Simulation summary

amorphous indium zinc oxide with an atomic In:Zn ratio of 1:2, Zn atom (bonded to 4 O; to 5 O without the defect; 3.81 Å from the defect) at an O vacancy holding one H (charge +1; as H on metal; the missing O was bonded to 3 In and 2 Zn; nearest metals Zn at 1.9 Å, In at 2.1 Å, In at 2.5 Å, In at 2.7 Å and Zn at 2.7 Å) by r2SCAN (remark: not checked against measurements; a learned potential made the glass; without the cell's charged background, about 0.2 eV higher per unit of positive charge; with the core hole its sign may differ) => initial-state Zn 1s binding-energy shift (relative to its element's mean in the defect-free film) -0.49 eV, initial-state Zn 1s binding-energy shift (relative to the same atom without the defect) 0.01 eV
amorphous gallium zinc oxide with an atomic Ga:Zn ratio of 1:2, Zn atom (with a share of the trapped electrons; neighbours O at 1.94 and 1.97 Å; nearest metal Zn at 2.37 Å; 2.89 Å from the defect) at interstitial H (charge -1; as a hydroxyl; nearest metals Ga at 2.4 Å, Zn at 2.4 Å, Zn at 2.5 Å, Zn at 2.6 Å and Zn at 2.7 Å) by r2SCAN (remark: not checked against measurements; a learned potential made the glass; metals trap two of the electrons, and in HSE06 such forms are almost never as stable as charge +1; without the cell's charged background, about 0.2 eV higher per unit of positive charge; with the core hole its sign may differ) => initial-state Zn 1s binding-energy shift (relative to its element's mean in the defect-free film) 0.77 eV, initial-state Zn 1s binding-energy shift (relative to the same atom without the defect) 0.26 eV
amorphous indium zinc oxide with an atomic In:Zn ratio of 1:5, Zn atom (bonded to 4 O; 3.32 Å from the defect) at an O vacancy (charge +2; the missing O was bonded to 4 Zn; nearest metals Zn at 1.9 Å, Zn at 2.2 Å, Zn at 2.5 Å, Zn at 2.5 Å and Zn at 3.3 Å) by r2SCAN (remark: not checked against measurements; a learned potential made the glass; without the cell's charged background, about 0.2 eV higher per unit of positive charge; with the core hole its sign may differ) => initial-state Zn 1s binding-energy shift (relative to its element's mean in the defect-free film) 0.01 eV, initial-state Zn 1s binding-energy shift (relative to the same atom without the defect) 0.01 eV
amorphous gallium zinc oxide with an atomic Ga:Zn ratio of 1:5, Zn atom (with a share of the trapped electrons; neighbours O at 1.92, 1.99 and 2.26 Å; nearest metal Zn at 2.49 Å; 3.47 Å from the defect) at interstitial H (charge -1; as a hydroxyl; nearest metals Zn at 2.4 Å, Zn at 2.4 Å, Zn at 2.5 Å, Ga at 2.6 Å and Zn at 2.8 Å) by r2SCAN (remark: not checked against measurements; a learned potential made the glass; metals trap two of the electrons, and in HSE06 such forms are almost never as stable as charge +1; without the cell's charged background, about 0.2 eV higher per unit of positive charge; with the core hole its sign may differ) => initial-state Zn 1s binding-energy shift (relative to its element's mean in the defect-free film) 0.80 eV, initial-state Zn 1s binding-energy shift (relative to the same atom without the defect) 0.76 eV
amorphous indium zinc oxide with an atomic In:Zn ratio of 1:3, Zn atom (bonded to 4 O; 3.70 Å from the defect) at interstitial H (charge +1; as a hydroxyl; nearest metals Zn at 2.3 Å, In at 2.5 Å, In at 2.5 Å, In at 2.7 Å and In at 2.8 Å) by r2SCAN (remark: not checked against measurements; a learned potential made the glass; without the cell's charged background, about 0.2 eV higher per unit of positive charge; with the core hole its sign may differ) => initial-state Zn 1s binding-energy shift (relative to its element's mean in the defect-free film) 0.66 eV, initial-state Zn 1s binding-energy shift (relative to the same atom without the defect) -0.08 eV
amorphous indium gallium zinc oxide with an atomic ratio of In:Ga:Zn = 5:1:6, Zn atom (neighbours O at 1.88, 1.90 and 2.13 Å; H at 1.63 Å; nearest metal Zn at 2.78 Å; 1.63 Å from the defect) at an O vacancy holding one H (charge -1; as H on metal; the missing O was bonded to 1 In and 2 Zn; nearest metals Zn at 1.9 Å, Zn at 2.0 Å, In at 2.4 Å, In at 2.7 Å and Zn at 2.8 Å) by r2SCAN (remark: not checked against measurements; a learned potential made the glass; metals trap two of the electrons, and in HSE06 such forms are almost never as stable as charge +1; without the cell's charged background, about 0.2 eV higher per unit of positive charge; with the core hole its sign may differ) => initial-state Zn 1s binding-energy shift (relative to its element's mean in the defect-free film) 0.73 eV, initial-state Zn 1s binding-energy shift (relative to the same atom without the defect) 0.64 eV
amorphous indium gallium zinc oxide with an atomic ratio of In:Ga:Zn = 1:1:4, Zn atom (bonded to 4 O; 3.91 Å from the defect) at an O vacancy with one H 2.9 Å away (charge -1; as H on metal; the missing O was bonded to 4 Zn; the metals nearest to the vacant site are Zn at 1.1 Å, Zn at 1.6 Å, Zn at 2.2 Å, Zn at 3.2 Å and Zn at 3.3 Å) by r2SCAN (remark: not checked against measurements; a learned potential made the glass; metals trap two of the electrons, and in HSE06 such forms are almost never as stable as charge +1; includes a lasting rearrangement of the glass; without the cell's charged background, about 0.2 eV higher per unit of positive charge; with the core hole its sign may differ) => initial-state Zn 1s binding-energy shift (relative to its element's mean in the defect-free film) -0.21 eV, initial-state Zn 1s binding-energy shift (relative to the same atom without the defect) -0.17 eV
amorphous gallium zinc oxide with an atomic Ga:Zn ratio of 1:1, Zn atom (bonded to 4 O; 3.19 Å from the defect) at interstitial H (charge -1; as H on metal; nearest metals Zn at 1.6 Å, Zn at 2.0 Å, Zn at 3.2 Å, Ga at 3.2 Å and Zn at 3.5 Å) by r2SCAN (remark: not checked against measurements; a learned potential made the glass; usually not the lowest form at this charge; without the cell's charged background, about 0.2 eV higher per unit of positive charge; with the core hole its sign may differ) => initial-state Zn 1s binding-energy shift (relative to its element's mean in the defect-free film) -0.20 eV, initial-state Zn 1s binding-energy shift (relative to the same atom without the defect) -0.02 eV